Calculated properties

Al$_2$Si$_2$S$_5$O in #8 by LAK -> ΔH$_{mix}$ relative to AlSiO$_3$ (P$\bar{3}$1m) and AlSiS$_3$ (P$\bar{3}$1m) 78.77 meV per atom